Computed values

At the Boltzmann equation in PET-MAD, on a structure that the potential relaxed and DFT didn't level, tetragonal Ba4GeTe2 (I-42d, #122) (temperature: 300) shows an average lattice thermal conductivity at 300 K from the Boltzmann transport equation with a machine-learned potential of 0.78 W/(m·K), a κph at 300 K along the most thermally conductive direction, from the BTE using a machine learning potential (MLP) of 0.78 W/(m·K), a lowest principal lattice thermal conductivity (LTC) at 300 K from a phonon BTE calculation with a machine learning potential (MLP) of 0.78 W/(m·K), a lattice thermal conductivity anisotropy ratio κ_max/κ_min at 300 K (BTE, machine-learned potential) of 1.00, an isotropic average of κl at 300 K in the absence of isotopic disorder (MLFF-based Boltzmann transport calculation) of 0.79 W/(m·K) and a MLIP-BTE average phonon linewidth normalized by frequency at 300 K of 2.3 %. According to Boltzmann equation in PET-MAD, on a structure that the potential relaxed and DFT didn't, trigonal SrBe2As2 (P-3m1, #164) (temperature: 300, grain: 50) has an average lattice thermal conductivity at 300 K from the Boltzmann transport equation with a machine-learned potential of 18.83 W/(m·K), a κph at 300 K along the most thermally conductive direction, from the BTE using a machine learning potential (MLP) of 21.77 W/(m·K), a lowest principal lattice thermal conductivity (LTC) at 300 K from a phonon BTE calculation with a machine learning potential (MLP) of 12.96 W/(m·K), a lattice thermal conductivity anisotropy ratio κ_max/κ_min at 300 K (BTE, machine-learned potential) of 1.68, an isotropic average of κl at 300 K in the absence of isotopic disorder (MLFF-based Boltzmann transport calculation) of 19.02 W/(m·K) and a MLIP-BTE average phonon linewidth normalized by frequency at 300 K of 0.8 %. According to Boltzmann equation in PET-MAD, on a structure that the potential relaxed and DFT didn't, NaBi2InO6 (P21) (temperature: 300) has an average lattice thermal conductivity at 300 K from the Boltzmann transport equation with a machine-learned potential of 1.29 W/(m·K), a κph at 300 K along the most thermally conductive direction, from the BTE using a machine learning potential (MLP) of 1.34 W/(m·K), a lowest principal lattice thermal conductivity (LTC) at 300 K from a phonon BTE calculation with a machine learning potential (MLP) of 1.25 W/(m·K), a lattice thermal conductivity anisotropy ratio κ_max/κ_min at 300 K (BTE, machine-learned potential) of 1.07, an isotropic average of κl at 300 K in the absence of isotopic disorder (MLFF-based Boltzmann transport calculation) of 1.29 W/(m·K) and a MLIP-BTE average phonon linewidth normalized by frequency at 300 K of 7.5 %. At the Boltzmann equation in PET-MAD, on a structure that the potential relaxed and DFT didn't level, HfTiCl4 (Pmmn) (temperature: 300) shows an average lattice thermal conductivity at 300 K from the Boltzmann transport equation with a machine-learned potential of 15.81 W/(m·K), an isotropic average of κl at 300 K in the absence of isotopic disorder (MLFF-based Boltzmann transport calculation) of 16.39 W/(m·K), a MLIP-BTE average phonon linewidth normalized by frequency at 300 K of 0.9 %, a wave-like tunneling fraction of κL at 300 K from the Boltzmann transport equation with a machine learning potential of 0.0 %, a four-phonon scattering fraction for heat-carrying phonons at 300 K (BTE, MLIP) of 5 % and a phonon mean free path at 50% cumulative lattice thermal conductivity at 300 K (BTE, machine-learning potential) of 97.9 nm. At the Boltzmann equation in PET-MAD, on a structure that the potential relaxed and DFT didn't level, orthorhombic Ba4HgZnAs4 (I222, #23) (temperature: 300) shows an average lattice thermal conductivity at 300 K from the Boltzmann transport equation with a machine-learned potential of 0.55 W/(m·K), a κph at 300 K along the most thermally conductive direction, from the BTE using a machine learning potential (MLP) of 0.59 W/(m·K), a lowest principal lattice thermal conductivity (LTC) at 300 K from a phonon BTE calculation with a machine learning potential (MLP) of 0.52 W/(m·K), a lattice thermal conductivity anisotropy ratio κ_max/κ_min at 300 K (BTE, machine-learned potential) of 1.13, an isotropic average of κl at 300 K in the absence of isotopic disorder (MLFF-based Boltzmann transport calculation) of 0.55 W/(m·K) and a MLIP-BTE average phonon linewidth normalized by frequency at 300 K of 4.6 %. According to Boltzmann equation in PET-MAD, on a structure that the potential relaxed and DFT didn't, monoclinic Na2InReO6 (P21/c, #14) (temperature: 300) has an average lattice thermal conductivity at 300 K from the Boltzmann transport equation with a machine-learned potential of 3.17 W/(m·K), a κph at 300 K along the most thermally conductive direction, from the BTE using a machine learning potential (MLP) of 3.53 W/(m·K), a lowest principal lattice thermal conductivity (LTC) at 300 K from a phonon BTE calculation with a machine learning potential (MLP) of 2.67 W/(m·K), a lattice thermal conductivity anisotropy ratio κ_max/κ_min at 300 K (BTE, machine-learned potential) of 1.32, an isotropic average of κl at 300 K in the absence of isotopic disorder (MLFF-based Boltzmann transport calculation) of 3.17 W/(m·K) and a MLIP-BTE average phonon linewidth normalized by frequency at 300 K of 3.0 %. According to Boltzmann equation in PET-MAD, on a structure that the potential relaxed and DFT didn't, rhombohedral LiHfNSe (R-3m, #166) (temperature: 300) has an average lattice thermal conductivity at 300 K from the Boltzmann transport equation with a machine-learned potential of 7.82 W/(m·K), a κph at 300 K along the most thermally conductive direction, from the BTE using a machine learning potential (MLP) of 9.49 W/(m·K), a lowest principal lattice thermal conductivity (LTC) at 300 K from a phonon BTE calculation with a machine learning potential (MLP) of 4.48 W/(m·K), a lattice thermal conductivity anisotropy ratio κ_max/κ_min at 300 K (BTE, machine-learned potential) of 2.12, an isotropic average of κl at 300 K in the absence of isotopic disorder (MLFF-based Boltzmann transport calculation) of 8.16 W/(m·K) and a MLIP-BTE average phonon linewidth normalized by frequency at 300 K of 1.5 %. According to Boltzmann equation in PET-OMat, on a structure that the potential relaxed and DFT didn't, orthorhombic Rb2CuP (Cmcm, #63) (temperature: 300) has an average lattice thermal conductivity at 300 K from the Boltzmann transport equation with a machine-learned potential of 0.86 W/(m·K), a κph at 300 K along the most thermally conductive direction, from the BTE using a machine learning potential (MLP) of 0.91 W/(m·K), a lowest principal lattice thermal conductivity (LTC) at 300 K from a phonon BTE calculation with a machine learning potential (MLP) of 0.76 W/(m·K), a lattice thermal conductivity anisotropy ratio κ_max/κ_min at 300 K (BTE, machine-learned potential) of 1.20, an isotropic average of κl at 300 K in the absence of isotopic disorder (MLFF-based Boltzmann transport calculation) of 0.86 W/(m·K) and a MLIP-BTE average phonon linewidth normalized by frequency at 300 K of 4.5 %.